First-principles data

Compound & Case & Method & Remark & Result \\
\hline
underdense amorphous InGaZnO$_4$ of density 5.24 g/cm³ & O atom (bonded to 1 In and 2 Ga at 1.83 to 2.06 Å), undefected host, quenched structure no. 2 & HSE06 on r²SCAN geometries & such values missed their lab check; a learned potential made the glass & ¹⁷O C_Q 5.14 MHz \\
non-crystalline Ga-Zn oxide of metal composition Ga:Zn = 1:2 & O atom (bonded to 1 Ga and 2 Zn; to 1 Ga and 3 Zn without the defect; 3.08 Å from the defect) at an O vacancy (charge +2; the missing O was bonded to 2 Ga and 2 Zn; nearest metals Ga at 2.1 Å, Zn at 2.4 Å, Zn at 2.8 Å, Ga at 3.0 Å and Zn at 3.4 Å) & r2SCAN & such values missed their lab check; a learned potential made the glass; includes a lasting rearrangement of the glass & ¹⁷O C_Q 2.91 MHz; electric-field-gradient (EFG) asymmetry η 0.77 \\
non-crystalline In-Zn oxide of metal composition In:Zn = 1:1 & O atom (bonded to 4 In; 3.08 Å from the defect) at interstitial H (charge -1; as H on metal; nearest metals Zn at 1.7 Å, In at 1.8 Å, Zn at 2.5 Å, In at 2.8 Å and Zn at 3.3 Å) & HSE06 on r²SCAN geometries & such values missed their lab check; a learned potential made the glass; usually not the lowest form at this charge & ¹⁷O C_Q 2.34 MHz \\
amorphous In-Ga-Zn-O (In:Ga:Zn = 2:2:1) & O atom (bonded to 1 In and 2 Ga at 1.84 to 2.14 Å), undefected host, quenched structure no. 8 & LAK on r²SCAN geometries & such values missed their lab check; a learned potential made the glass & ¹⁷O C_Q 5.98 MHz \\
non-crystalline In-Ga oxide of metal composition In:Ga = 3:1 & O atom (bonded to 4 In at 2.09 to 2.48 Å), undefected host, quenched structure no. 4 & HSE06 on r²SCAN geometries & such values missed their lab check; a learned potential made the glass & ¹⁷O C_Q 3.65 MHz \\
amorphous In-Ga-Zn oxide (In:Ga:Zn = 3:1:2) & O atom (bonded to 2 Ga and 1 Zn; 3.14 Å from the defect) at an O vacancy holding one H (charge -1; as H on metal; the missing O was bonded to 2 In and 1 Ga; nearest metals In at 2.0 Å, In at 2.3 Å, Ga at 2.4 Å, Ga at 3.0 Å and Zn at 3.5 Å) & HSE06 on r²SCAN geometries & such values missed their lab check; a learned potential made the glass; metals trap two of the electrons, and in HSE06 such forms are almost never as stable as charge +1 & ¹⁷O C_Q 5.69 MHz \\
amorphous In-Ga-Zn oxide (In:Ga:Zn = 1:3:2) & O atom (bonded to 2 In and 1 Ga at 1.82 to 2.10 Å), defect-free, quenched sample 1 & HSE06 on r²SCAN geometries & such values missed their lab check; a learned potential made the glass & ¹⁷O C_Q 5.63 MHz \\
amorphous In-Ga-Zn oxide (In:Ga:Zn = 2:1:1) & O atom (bonded to 1 In and 3 Zn at 1.94 to 2.18 Å), defect-free, quenched sample 3 & LAK on r²SCAN geometries & such values missed their lab check; a learned potential made the glass & ¹⁷O C_Q -1.73 MHz \\
non-crystalline In-Zn oxide of metal composition In:Zn = 2:1 & O atom (bonded to 2 In and 2 Zn; 3.15 Å from the defect) at an O vacancy (charge 0; the missing O was bonded to 2 In and 2 Zn; nearest metals In at 1.7 Å, Zn at 2.2 Å, In at 2.4 Å, Zn at 2.6 Å and Zn at 3.3 Å) & LAK on r²SCAN geometries & such values missed their lab check; a learned potential made the glass & ¹⁷O C_Q -1.85 MHz \\
amorphous In-Ga-Zn-O (In:Ga:Zn = 1:2:1) & O atom (bonded to 1 In, 1 Ga and 2 Zn; 3.71 Å from the defect) at an O vacancy (charge 0; the missing O was bonded to 1 In and 2 Ga; nearest metals Ga at 1.4 Å, In at 1.7 Å, Ga at 2.9 Å, Zn at 3.3 Å and Ga at 3.4 Å) & r2SCAN & such values missed their lab check; a learned potential made the glass & ¹⁷O C_Q -3.25 MHz; electric-field-gradient (EFG) asymmetry η 0.66 \\
non-crystalline In-Ga oxide of metal composition In:Ga = 1:1 & O atom (bonded to 2 In and 2 Ga; 2.60 Å from the defect) at interstitial H (charge -1; as H on metal; nearest metals Ga at 1.6 Å, In at 1.8 Å, Ga at 3.3 Å, In at 3.3 Å and In at 3.5 Å) & r2SCAN & such values missed their lab check; a learned potential made the glass; usually not the lowest form at this charge; includes a lasting rearrangement of the glass & ¹⁷O C_Q 2.01 MHz; electric-field-gradient (EFG) asymmetry η 0.62 \\
non-crystalline In-Zn oxide of metal composition In:Zn = 1:3 & O atom (bonded to 3 In and 1 Zn; 2.56 Å from the defect) at an O vacancy (charge +2; the missing O was bonded to 1 In and 3 Zn; nearest metals Zn at 2.1 Å, In at 2.2 Å, Zn at 2.3 Å, Zn at 2.4 Å and In at 3.4 Å) & LAK on r²SCAN geometries & such values missed their lab check; a learned potential made the glass; includes a lasting rearrangement of the glass & ¹⁷O C_Q -3.71 MHz \\
non-crystalline Ga-Zn oxide of metal composition Ga:Zn = 5:1 & O atom (bonded to 3 Ga at 1.91 to 1.95 Å), undefected host, quenched structure no. 1 & r²SCAN with semicore states & such values missed their lab check; a learned potential made the glass; the sign means little, as η is near 1 & ¹⁷O C_Q 3.62 MHz \\
non-crystalline Ga-Zn oxide of metal composition Ga:Zn = 2:1 & O atom (bonded to 2 Ga and 2 Zn; 3.81 Å from the defect) at an O vacancy holding one H (charge +1; as H on metal; the missing O was bonded to 2 Ga and 2 Zn; nearest metals Ga at 1.8 Å, Zn at 2.1 Å, Ga at 2.4 Å, Zn at 2.6 Å and Ga at 3.4 Å) & r2SCAN & such values missed their lab check; a learned potential made the glass & ¹⁷O C_Q 2.43 MHz; electric-field-gradient (EFG) asymmetry η 0.83 \\
amorphous In-Ga-Zn-O (In:Ga:Zn = 1:1:4) & O atom (bonded to 4 Zn at 1.89 to 2.19 Å), undefected host, quenched structure no. 3 & r2SCAN & such values missed their lab check; a learned potential made the glass; the sign means little, as η is near 1 & ¹⁷O C_Q -2.68 MHz; electric-field-gradient (EFG) asymmetry η 0.92 \\
non-crystalline In-Ga oxide of metal composition In:Ga = 1:5 & O atom (bonded to 1 In and 2 Ga at 1.82 to 2.22 Å), undefected host, quenched structure no. 2 & HSE06 on r²SCAN geometries & such values missed their lab check; a learned potential made the glass & ¹⁷O C_Q 5.37 MHz \\